SrAg3Al2 in P6/mmm
functional: MACE-MPA-0 (machine-learned potential)
lowest optical phonon at the zone centre (negative if imaginary): 44.76 cm⁻¹

WPt7 in Fm-3m
functional: MACE-MPA-0 (machine-learned potential)
lowest optical phonon at the zone centre (negative if imaginary): 57.13 cm⁻¹

HgCu2Sc3 in #123
functional: PET-OMAD-S (machine-learned potential)
lowest optical phonon at the zone centre (negative if imaginary): 69.13 cm⁻¹

C4H12F4O2Se2Sn2 in P-1
functional: PET-OMat-S+D3(BJ) (machine-learned potential)
lowest optical phonon at the zone centre (negative if imaginary): 51.07 cm⁻¹

Sn4AlAg3La2 in #115
functional: PET-OMAD-S (machine-learned potential)
lowest optical phonon at the zone centre (negative if imaginary): -45.74 cm⁻¹

PbAu7 in #225
functional: PET-OMat-S (machine-learned potential)
lowest optical phonon at the zone centre (negative if imaginary): 30.50 cm⁻¹

Bi8Au4PdNi3 in #164
functional: PET-OMat-S (machine-learned potential)
lowest optical phonon at the zone centre (negative if imaginary): 38.24 cm⁻¹

In2SnAs in P63/mmc
functional: MACE-MPA-0 (machine-learned potential)
lowest optical phonon at the zone centre (negative if imaginary): 23.22 cm⁻¹

NaHTe in P21/m
functional: DFT (LDA)
lowest optical phonon at the zone centre (negative if imaginary): -178.6 cm⁻¹

β-iron(III) oxide
functional: SevenNet-0 (machine-learned potential)
lowest optical phonon at the zone centre (negative if imaginary): 126.7 cm⁻¹

ZnCu2Hf in #123, on the lattice of TiCu2Zn
functional: DFT (r2SCAN)
lowest optical phonon at the zone centre (negative if imaginary): 127.0 cm⁻¹

Co3V in #139
functional: MACE-MPA-0 (machine-learned potential)
lowest optical phonon at the zone centre (negative if imaginary): 158.2 cm⁻¹

Sc3Mg5 in #65
functional: PET-OMAD-S (machine-learned potential)
lowest optical phonon at the zone centre (negative if imaginary): 71.68 cm⁻¹

MoRu6Co in Cmm2
functional: MACE-MPA-0 (machine-learned potential)
lowest optical phonon at the zone centre (negative if imaginary): 113.4 cm⁻¹

Al2B2P3Sb in #156
functional: DFT-PBEsol
lowest optical phonon at the zone centre (negative if imaginary): 17.44 cm⁻¹

ScGdY2S6 in #12
functional: SevenNet-0 (machine-learned potential)
lowest optical phonon at the zone centre (negative if imaginary): 59.40 cm⁻¹